| Crystal | Space group | Case | Theory | Remark | Single-grain lattice thermal conductivity κ_l (a axis, 100 nm grain) [W/(m·K)] | Single-grain lattice thermal conductivity κ_l (b axis, 100 nm grain) [W/(m·K)] | Lattice thermal conductivity along the c axis within a single 100 nm grain [W/(m·K)] |
|---|---|---|---|---|---|---|---|
| trigonal Pt2CoO6 | P-31m | at 600 K | r2SCAN+U | metallic, and in good metals electrons carry most of the heat; the lattice part leaves out scattering by electrons, so may be too high | 9.0 | 9.0 | 3.3 |
| BaPdV2O8 | P-3 | at 300 K | r2SCAN | - | 2.3 | 2.3 | 1.6 |
| orthorhombic SnSrS3 | Pnma | at 300 K | r2SCAN | - | 1.2 | 2.8 | 1.2 |
| ZnInF6 | R-3 | at 300 K | r2SCAN | - | 2.9 | 2.9 | 4.2 |
| rhombohedral FeAlB2O6 | R-3 | at 600 K | r2SCAN+U | - | 8.2 | 8.2 | 6.3 |
| CaCrO4 | I41/a | at 600 K | r2SCAN | - | 2.1 | 2.1 | 1.6 |
| rhombohedral CaBiB2O6 | R-3 | at 300 K | r2SCAN | - | 3.1 | 3.1 | 2.2 |
| rhombohedral SnMgF6 | R-3 | at 600 K | r2SCAN | - | 2.5 | 2.5 | 3.2 |
| CaInAlS4 | Cmcm | at 600 K | r2SCAN | - | 1.7 | 1.2 | 2.4 |
| trigonal SnCaTeO6 | P312 | at 600 K | r2SCAN | - | 4.6 | 4.6 | 2.0 |
| tetragonal Ni2ZnO4 | I41/a | at 600 K | r2SCAN+U | - | 6.1 | 6.1 | 6.8 |
| orthorhombic La2OTe2 | Ibam | at 600 K | r2SCAN+rVV10 | - | 0.82 | 0.76 | 1.5 |
| monoclinic AlFeCuO4 | P21 | at 300 K | r2SCAN+U | - | 4.9 | 4.0 | 3.8 |
| MnGeSe4 | P2/m | at 300 K | r2SCAN+rVV10 | metallic, and in good metals electrons carry most of the heat; the lattice part leaves out scattering by electrons, so may be too high | 8.2 | 9.3 | 1.6 |
| BaGeSi3O9 | P-6c2 | at 300 K | r2SCAN | - | 2.3 | 2.3 | 5.4 |
| tetragonal VCu2AgSe4 | P-42m | at 300 K | r2SCAN | - | 2.0 | 2.0 | 1.3 |